First-principles data

r²SCAN run on monoclinic zirconium dioxide, hydrogen-calcium pair (H_i–Ca_Zr), C1-symmetric defect with net charge -1 finished: H–O bond length at the defect = 0.990 Å, H···A distance (A = nearest acceptor faced by the defect H, here O) = 1.754 Å, total magnetic moment (spin contribution) = 0 μ_B